[r2SCAN on HSE06 geometries] beta-Si₃N₄, Pt_Si defect, charge -3, spin 1/2, about C1 symmetry, nucleus: N with 3 Si at 1.72 to 1.77 Å, 4.77 Å from the atom with the most spin (remark: in a test radical the isotropic part was over 25% off the all-electron value): isotropic part of the nitrogen-14 hyperfine tensor = 5.73 MHz, dipolar hyperfine coupling T of ¹⁴N (A∥ = A_iso + 2T) = 0.77 MHz